Computed values

Within r2SCAN, MgNiIr (011) (Imma) (top layer a half-occupied layer of Mg, then Ni2Ir) is found to have a work function of 3.99 eV.
B2 TiFe (110) (top layer TiFe, then TiFe) was studied in r2SCAN, where its work function equals 4.52 eV.